Simulation summary

AgInGeSe4 [I-4] by AMSET without the carriers' screening of phonons (r²SCAN's bands fitted to HSE06's, with spin-orbit coupling) -> ratio of POP to total scattering rate for electrons in the pristine crystal at T = 900 K 95 %, n-type power factor anisotropy at 900 K (AMSET, best-axis peak over worst-axis value at the same doping) 1.4, n-type PF_max at 900 K (AMSET, best axis) 6.5 μW/(cm K²), electrical conductivity at an electron concentration of 10¹⁹ cm⁻³ and 900 K (AMSET) 114 S/cm, μ_n from AMSET at 900 K and 10¹⁹ electrons/cm³ 71 cm² V⁻¹ s⁻¹
Bi2GeTe4 [R-3m] by AMSET without the carriers' screening of phonons (r²SCAN's bands fitted to HSE06's, with spin-orbit coupling) -> ratio of POP to total scattering rate for electrons in the pristine crystal at T = 900 K 93 %, n-type power factor anisotropy at 900 K (AMSET, best-axis peak over worst-axis value at the same doping) 1.6, n-type PF_max at 900 K (AMSET, best axis) 24.3 μW/(cm K²), electrical conductivity at an electron concentration of 10¹⁹ cm⁻³ and 900 K (AMSET) 282 S/cm, μ_n from AMSET at 900 K and 10¹⁹ electrons/cm³ 49 cm² V⁻¹ s⁻¹
PbZrO4 [I4_1/a] by AMSET without the carriers' screening of phonons (r²SCAN's bands fitted to HSE06's, with spin-orbit coupling) -> ratio of POP to total scattering rate for electrons in the pristine crystal at T = 900 K 99 %, n-type power factor anisotropy at 900 K (AMSET, best-axis peak over worst-axis value at the same doping) 2.4, n-type PF_max at 900 K (AMSET, best axis) 2.9 μW/(cm K²), electrical conductivity at an electron concentration of 10¹⁹ cm⁻³ and 900 K (AMSET) 10 S/cm, μ_n from AMSET at 900 K and 10¹⁹ electrons/cm³ 6 cm² V⁻¹ s⁻¹
La3CuSnSe7 [P63] by AMSET without the carriers' screening of phonons (r²SCAN's bands fitted to HSE06's, with spin-orbit coupling) -> ratio of POP to total scattering rate for electrons in the pristine crystal at T = 900 K 90 %, n-type power factor anisotropy at 900 K (AMSET, best-axis peak over worst-axis value at the same doping) 7.4, n-type PF_max at 900 K (AMSET, best axis) 9.1 μW/(cm K²), electrical conductivity at an electron concentration of 10¹⁹ cm⁻³ and 900 K (AMSET) 4 S/cm, μ_n from AMSET at 900 K and 10¹⁹ electrons/cm³ 3 cm² V⁻¹ s⁻¹
CdIn2S4 [Fd-3m] by AMSET without the carriers' screening of phonons (r²SCAN's bands fitted to HSE06's, with spin-orbit coupling) -> ratio of POP to total scattering rate for electrons in the pristine crystal at T = 900 K 97 %, n-type power factor anisotropy at 900 K (AMSET, best-axis peak over worst-axis value at the same doping) 1.0, n-type PF_max at 900 K (AMSET, best axis) 5.6 μW/(cm K²), electrical conductivity at an electron concentration of 10¹⁹ cm⁻³ and 900 K (AMSET) 93 S/cm, μ_n from AMSET at 900 K and 10¹⁹ electrons/cm³ 58 cm² V⁻¹ s⁻¹
YSb3Te6 [P2_1/m] by AMSET without the carriers' screening of phonons (r²SCAN's bands fitted to HSE06's, with spin-orbit coupling) -> ratio of POP to total scattering rate for electrons in the pristine crystal at T = 900 K 94 %, n-type power factor anisotropy at 900 K (AMSET, best-axis peak over worst-axis value at the same doping) 1.3, n-type PF_max at 900 K (AMSET, best axis) 6.9 μW/(cm K²), electrical conductivity at an electron concentration of 10¹⁹ cm⁻³ and 900 K (AMSET) 16 S/cm, μ_n from AMSET at 900 K and 10¹⁹ electrons/cm³ 7 cm² V⁻¹ s⁻¹
Cd3ZnS4 [P-43m] by AMSET without the carriers' screening of phonons (r²SCAN's bands fitted to HSE06's, with spin-orbit coupling) -> ratio of POP to total scattering rate for electrons in the pristine crystal at T = 900 K 94 %, n-type power factor anisotropy at 900 K (AMSET, best-axis peak over worst-axis value at the same doping) 1.0, n-type PF_max at 900 K (AMSET, best axis) 4.1 μW/(cm K²), electrical conductivity at an electron concentration of 10¹⁹ cm⁻³ and 900 K (AMSET) 66 S/cm, μ_n from AMSET at 900 K and 10¹⁹ electrons/cm³ 41 cm² V⁻¹ s⁻¹
Mg2CdZnSe4 [I-42m] by AMSET without the carriers' screening of phonons (r²SCAN's bands fitted to HSE06's, with spin-orbit coupling) -> ratio of POP to total scattering rate for electrons in the pristine crystal at T = 900 K 96 %, n-type power factor anisotropy at 900 K (AMSET, best-axis peak over worst-axis value at the same doping) 1.1, n-type PF_max at 900 K (AMSET, best axis) 4.3 μW/(cm K²), electrical conductivity at an electron concentration of 10¹⁹ cm⁻³ and 900 K (AMSET) 70 S/cm, μ_n from AMSET at 900 K and 10¹⁹ electrons/cm³ 44 cm² V⁻¹ s⁻¹
chalcopyrite MgSiAs2 [I-42d] by AMSET without the carriers' screening of phonons (r²SCAN's bands fitted to HSE06's, with spin-orbit coupling) -> ratio of POP to total scattering rate for electrons in the pristine crystal at T = 900 K 92 %, n-type power factor anisotropy at 900 K (AMSET, best-axis peak over worst-axis value at the same doping) 1.5, n-type PF_max at 900 K (AMSET, best axis) 36.0 μW/(cm K²), electrical conductivity at an electron concentration of 10¹⁹ cm⁻³ and 900 K (AMSET) 88 S/cm, μ_n from AMSET at 900 K and 10¹⁹ electrons/cm³ 55 cm² V⁻¹ s⁻¹
Mg2ZnAs2 [P3m1] by AMSET without the carriers' screening of phonons (r²SCAN's bands fitted to HSE06's, with spin-orbit coupling) -> ratio of POP to total scattering rate for electrons in the pristine crystal at T = 900 K 91 %, n-type power factor anisotropy at 900 K (AMSET, best-axis peak over worst-axis value at the same doping) 3.1, n-type PF_max at 900 K (AMSET, best axis) 38.2 μW/(cm K²), electrical conductivity at an electron concentration of 10¹⁹ cm⁻³ and 900 K (AMSET) 65 S/cm, μ_n from AMSET at 900 K and 10¹⁹ electrons/cm³ 41 cm² V⁻¹ s⁻¹
Zn4Se3S [R3m] by AMSET without the carriers' screening of phonons (r²SCAN's bands fitted to HSE06's, with spin-orbit coupling) -> ratio of POP to total scattering rate for electrons in the pristine crystal at T = 900 K 95 %, n-type power factor anisotropy at 900 K (AMSET, best-axis peak over worst-axis value at the same doping) 1.0, n-type PF_max at 900 K (AMSET, best axis) 4.9 μW/(cm K²), electrical conductivity at an electron concentration of 10¹⁹ cm⁻³ and 900 K (AMSET) 96 S/cm, μ_n from AMSET at 900 K and 10¹⁹ electrons/cm³ 60 cm² V⁻¹ s⁻¹
PbSnO3 [R-3] by AMSET without the carriers' screening of phonons (r²SCAN's bands fitted to HSE06's, with spin-orbit coupling) -> ratio of POP to total scattering rate for electrons in the pristine crystal at T = 900 K 94 %, n-type power factor anisotropy at 900 K (AMSET, best-axis peak over worst-axis value at the same doping) 1.1, n-type PF_max at 900 K (AMSET, best axis) 7.2 μW/(cm K²), electrical conductivity at an electron concentration of 10¹⁹ cm⁻³ and 900 K (AMSET) 3 S/cm, μ_n from AMSET at 900 K and 10¹⁹ electrons/cm³ 2 cm² V⁻¹ s⁻¹
K2GeSe3 [P-1] by AMSET without the carriers' screening of phonons (r²SCAN's bands fitted to HSE06's, with spin-orbit coupling) -> ratio of POP to total scattering rate for electrons in the pristine crystal at T = 900 K 95 %, n-type power factor anisotropy at 900 K (AMSET, best-axis peak over worst-axis value at the same doping) 5.9, n-type PF_max at 900 K (AMSET, best axis) 2.3 μW/(cm K²), electrical conductivity at an electron concentration of 10¹⁹ cm⁻³ and 900 K (AMSET) 1 S/cm, μ_n from AMSET at 900 K and 10¹⁹ electrons/cm³ 1 cm² V⁻¹ s⁻¹
La3AgSnSe7 [P63] by AMSET without the carriers' screening of phonons (r²SCAN's bands fitted to HSE06's, with spin-orbit coupling) -> ratio of POP to total scattering rate for electrons in the pristine crystal at T = 900 K 91 %, n-type power factor anisotropy at 900 K (AMSET, best-axis peak over worst-axis value at the same doping) 7.3, n-type PF_max at 900 K (AMSET, best axis) 8.9 μW/(cm K²), electrical conductivity at an electron concentration of 10¹⁹ cm⁻³ and 900 K (AMSET) 4 S/cm, μ_n from AMSET at 900 K and 10¹⁹ electrons/cm³ 2 cm² V⁻¹ s⁻¹
La6WO12 [R-3] by AMSET without the carriers' screening of phonons (r²SCAN's bands fitted to HSE06's, with spin-orbit coupling) -> ratio of POP to total scattering rate for electrons in the pristine crystal at T = 900 K 68 %, n-type power factor anisotropy at 900 K (AMSET, best-axis peak over worst-axis value at the same doping) 1.8, n-type PF_max at 900 K (AMSET, best axis) 0.3 μW/(cm K²), electrical conductivity at an electron concentration of 10¹⁹ cm⁻³ and 900 K (AMSET) 0.00 S/cm, μ_n from AMSET at 900 K and 10¹⁹ electrons/cm³ 0.0 cm² V⁻¹ s⁻¹
BaBi2O6 [P-31m] by AMSET without the carriers' screening of phonons (r²SCAN's bands fitted to HSE06's, with spin-orbit coupling) -> ratio of POP to total scattering rate for electrons in the pristine crystal at T = 900 K 98 %, n-type power factor anisotropy at 900 K (AMSET, best-axis peak over worst-axis value at the same doping) 2.0, n-type PF_max at 900 K (AMSET, best axis) 2.2 μW/(cm K²), electrical conductivity at an electron concentration of 10¹⁹ cm⁻³ and 900 K (AMSET) 8 S/cm, μ_n from AMSET at 900 K and 10¹⁹ electrons/cm³ 5 cm² V⁻¹ s⁻¹
BaLa2O4 [Fd-3m] by AMSET without the carriers' screening of phonons (r²SCAN's bands fitted to HSE06's, with spin-orbit coupling) -> ratio of POP to total scattering rate for electrons in the pristine crystal at T = 900 K 100 %, n-type power factor anisotropy at 900 K (AMSET, best-axis peak over worst-axis value at the same doping) 1.0, n-type PF_max at 900 K (AMSET, best axis) 4.4 μW/(cm K²), electrical conductivity at an electron concentration of 10¹⁹ cm⁻³ and 900 K (AMSET) 7 S/cm, μ_n from AMSET at 900 K and 10¹⁹ electrons/cm³ 4 cm² V⁻¹ s⁻¹
hexagonal YGaO3 [P6_3cm] by AMSET without the carriers' screening of phonons (r²SCAN's bands fitted to HSE06's, with spin-orbit coupling) -> ratio of POP to total scattering rate for electrons in the pristine crystal at T = 900 K 99 %, n-type power factor anisotropy at 900 K (AMSET, best-axis peak over worst-axis value at the same doping) 1.1, n-type PF_max at 900 K (AMSET, best axis) 2.6 μW/(cm K²), electrical conductivity at an electron concentration of 10¹⁹ cm⁻³ and 900 K (AMSET) 16 S/cm, μ_n from AMSET at 900 K and 10¹⁹ electrons/cm³ 10 cm² V⁻¹ s⁻¹
SnW2O8 [P2/c] by AMSET without the carriers' screening of phonons (r²SCAN's bands fitted to HSE06's, with spin-orbit coupling) -> ratio of POP to total scattering rate for electrons in the pristine crystal at T = 900 K 98 %, n-type power factor anisotropy at 900 K (AMSET, best-axis peak over worst-axis value at the same doping) 4.8, n-type PF_max at 900 K (AMSET, best axis) 3.3 μW/(cm K²), electrical conductivity at an electron concentration of 10¹⁹ cm⁻³ and 900 K (AMSET) 4 S/cm, μ_n from AMSET at 900 K and 10¹⁹ electrons/cm³ 2 cm² V⁻¹ s⁻¹
Bi4In2S9 [P-3c1] by AMSET without the carriers' screening of phonons (r²SCAN's bands fitted to HSE06's, with spin-orbit coupling) -> ratio of POP to total scattering rate for electrons in the pristine crystal at T = 900 K 96 %, n-type power factor anisotropy at 900 K (AMSET, best-axis peak over worst-axis value at the same doping) 8.7, n-type PF_max at 900 K (AMSET, best axis) 4.6 μW/(cm K²), electrical conductivity at an electron concentration of 10¹⁹ cm⁻³ and 900 K (AMSET) 16 S/cm, μ_n from AMSET at 900 K and 10¹⁹ electrons/cm³ 10 cm² V⁻¹ s⁻¹
MgGeAs2 [I-42d], temperature: 900, bands: hse06, carriers: electrons, doping: 19 by AMSET without the carriers' screening of phonons (r²SCAN's bands fitted to HSE06's, with spin-orbit coupling) -> ratio of POP to total scattering rate for electrons in the pristine crystal at T = 900 K 85 %, inverse electron lifetime due to polar phonons in the impurity-free crystal at 900 K 42.0 per ps, electrical conductivity at an electron concentration of 10¹⁹ cm⁻³ and 900 K (AMSET) 145 S/cm, AMSET thermopower at n = 10¹⁹ cm⁻³ and T = 900 K -308 μV/K
Cs2SnSe3 [C2/m] by AMSET without the carriers' screening of phonons (r²SCAN's bands fitted to HSE06's, with spin-orbit coupling) -> ratio of POP to total scattering rate for electrons in the pristine crystal at T = 900 K 98 %, n-type power factor anisotropy at 900 K (AMSET, best-axis peak over worst-axis value at the same doping) 7.3, n-type PF_max at 900 K (AMSET, best axis) 2.5 μW/(cm K²), electrical conductivity at an electron concentration of 10¹⁹ cm⁻³ and 900 K (AMSET) 1 S/cm, μ_n from AMSET at 900 K and 10¹⁹ electrons/cm³ 1 cm² V⁻¹ s⁻¹
Sr2Sn [Pnma] by AMSET without the carriers' screening of phonons (r²SCAN's bands fitted to HSE06's, with spin-orbit coupling) -> ratio of POP to total scattering rate for electrons in the pristine crystal at T = 900 K 95 %, n-type power factor anisotropy at 900 K (AMSET, best-axis peak over worst-axis value at the same doping) 1.7, n-type PF_max at 900 K (AMSET, best axis) 19.6 μW/(cm K²), electrical conductivity at an electron concentration of 10¹⁹ cm⁻³ and 900 K (AMSET) 45 S/cm, μ_n from AMSET at 900 K and 10¹⁹ electrons/cm³ 27 cm² V⁻¹ s⁻¹
BaCu2SnS4 [P3_121] by AMSET without the carriers' screening of phonons (r²SCAN's bands fitted to HSE06's, with spin-orbit coupling) -> ratio of POP to total scattering rate for electrons in the pristine crystal at T = 900 K 96 %, n-type power factor anisotropy at 900 K (AMSET, best-axis peak over worst-axis value at the same doping) 1.1, n-type PF_max at 900 K (AMSET, best axis) 4.7 μW/(cm K²), electrical conductivity at an electron concentration of 10¹⁹ cm⁻³ and 900 K (AMSET) 58 S/cm, μ_n from AMSET at 900 K and 10¹⁹ electrons/cm³ 36 cm² V⁻¹ s⁻¹
BiZrO4 [P-1] by AMSET without the carriers' screening of phonons (r²SCAN's bands fitted to HSE06's, with spin-orbit coupling) -> ratio of POP to total scattering rate for electrons in the pristine crystal at T = 900 K 97 %, n-type power factor anisotropy at 900 K (AMSET, best-axis peak over worst-axis value at the same doping) 1.9, n-type PF_max at 900 K (AMSET, best axis) 1.9 μW/(cm K²), electrical conductivity at an electron concentration of 10¹⁹ cm⁻³ and 900 K (AMSET) 3 S/cm, μ_n from AMSET at 900 K and 10¹⁹ electrons/cm³ 2 cm² V⁻¹ s⁻¹
Na2CdSnS4 [I-4] by AMSET without the carriers' screening of phonons (r²SCAN's bands fitted to HSE06's, with spin-orbit coupling) -> ratio of POP to total scattering rate for electrons in the pristine crystal at T = 900 K 89 %, n-type power factor anisotropy at 900 K (AMSET, best-axis peak over worst-axis value at the same doping) 1.1, n-type PF_max at 900 K (AMSET, best axis) 2.4 μW/(cm K²), electrical conductivity at an electron concentration of 10¹⁹ cm⁻³ and 900 K (AMSET) 17 S/cm, μ_n from AMSET at 900 K and 10¹⁹ electrons/cm³ 11 cm² V⁻¹ s⁻¹
Tl2GeSe3 [P-1] by AMSET without the carriers' screening of phonons (r²SCAN's bands fitted to HSE06's, with spin-orbit coupling) -> ratio of POP to total scattering rate for electrons in the pristine crystal at T = 900 K 92 %, n-type power factor anisotropy at 900 K (AMSET, best-axis peak over worst-axis value at the same doping) 2.4, n-type PF_max at 900 K (AMSET, best axis) 7.5 μW/(cm K²), electrical conductivity at an electron concentration of 10¹⁹ cm⁻³ and 900 K (AMSET) 5 S/cm, μ_n from AMSET at 900 K and 10¹⁹ electrons/cm³ 3 cm² V⁻¹ s⁻¹
Y6WO12 [R-3] by AMSET without the carriers' screening of phonons (r²SCAN's bands fitted to HSE06's, with spin-orbit coupling) -> ratio of POP to total scattering rate for electrons in the pristine crystal at T = 900 K 49 %, n-type power factor anisotropy at 900 K (AMSET, best-axis peak over worst-axis value at the same doping) 2.3, n-type PF_max at 900 K (AMSET, best axis) 0.3 μW/(cm K²), electrical conductivity at an electron concentration of 10¹⁹ cm⁻³ and 900 K (AMSET) 0.00 S/cm, μ_n from AMSET at 900 K and 10¹⁹ electrons/cm³ 0.0 cm² V⁻¹ s⁻¹
Pb3(AsO4)2 [P2_1/c] by AMSET without the carriers' screening of phonons (r²SCAN's bands fitted to HSE06's, with spin-orbit coupling) -> ratio of POP to total scattering rate for electrons in the pristine crystal at T = 900 K 98 %, n-type power factor anisotropy at 900 K (AMSET, best-axis peak over worst-axis value at the same doping) 3.1, n-type PF_max at 900 K (AMSET, best axis) 2.8 μW/(cm K²), electrical conductivity at an electron concentration of 10¹⁹ cm⁻³ and 900 K (AMSET) 1 S/cm, μ_n from AMSET at 900 K and 10¹⁹ electrons/cm³ 0.0 cm² V⁻¹ s⁻¹
Sc4Ga4O11 [P1] by AMSET without the carriers' screening of phonons (r²SCAN's bands fitted to HSE06's, with spin-orbit coupling) -> ratio of POP to total scattering rate for electrons in the pristine crystal at T = 900 K 92 %, n-type power factor anisotropy at 900 K (AMSET, best-axis peak over worst-axis value at the same doping) 41.1, n-type PF_max at 900 K (AMSET, best axis) 6.9 μW/(cm K²), electrical conductivity at an electron concentration of 10¹⁹ cm⁻³ and 900 K (AMSET) 3 S/cm, μ_n from AMSET at 900 K and 10¹⁹ electrons/cm³ 2 cm² V⁻¹ s⁻¹
Cd5SeS4 [R3m] by AMSET without the carriers' screening of phonons (r²SCAN's bands fitted to HSE06's, with spin-orbit coupling) -> ratio of POP to total scattering rate for electrons in the pristine crystal at T = 900 K 96 %, n-type power factor anisotropy at 900 K (AMSET, best-axis peak over worst-axis value at the same doping) 1.1, n-type PF_max at 900 K (AMSET, best axis) 4.5 μW/(cm K²), electrical conductivity at an electron concentration of 10¹⁹ cm⁻³ and 900 K (AMSET) 76 S/cm, μ_n from AMSET at 900 K and 10¹⁹ electrons/cm³ 48 cm² V⁻¹ s⁻¹
Zn2WO4 [C2/c] by AMSET without the carriers' screening of phonons (r²SCAN's bands fitted to HSE06's, with spin-orbit coupling) -> ratio of POP to total scattering rate for electrons in the pristine crystal at T = 900 K 98 %, n-type power factor anisotropy at 900 K (AMSET, best-axis peak over worst-axis value at the same doping) 1.9, n-type PF_max at 900 K (AMSET, best axis) 4.2 μW/(cm K²), electrical conductivity at an electron concentration of 10¹⁹ cm⁻³ and 900 K (AMSET) 1 S/cm, μ_n from AMSET at 900 K and 10¹⁹ electrons/cm³ 1 cm² V⁻¹ s⁻¹